Calculated properties

Crystal, Symmetry, Functional, Remark, Calculated energy band gap [eV]
TmMn6Sn6, P6/mmm, r2SCAN, 4f levels left out, 0.00
RbLaEuF6, P-6, r2SCAN, -, 0.56